Computed values

Sb$_2$Te$_3$ (antimony(III) telluride), sheet | HSE06 hybrid DFT | ionisation energy 5.08 eV
SnSe$_2$ (tin diselenide), sheet | HSE06 hybrid DFT | ionisation energy 6.59 eV